DFT results

MIM structure with a monoclinic HfO2(010) dielectric, TiN(001) electrodes and 7.5 × 10¹⁴ cm⁻² of excess O, Hf atom (bonded to 6 O at 2.06 to 2.19 Å; 2.5 Å from the defect's centre; 3.0 Å into the monoclinic HfO2(010) from the electrode's outer plane) at C on O's site (1.0 Å outside the electrode's outer plane) in a stack; r²SCAN ΔSCF (remark: atoms' shifts narrowly missed their lab check; one small model of the interface; includes a wider rearrangement of the stack; atoms move off their sites; the shift's zero is unsure by a few tenths of an eV; the frozen core made Hf's shifts 21% too large in test molecules); Hf 4f binding energy shift referenced to the average in defect-free monoclinic HfO2(010) at 3–5.5 Å from the metal: -0.15 eV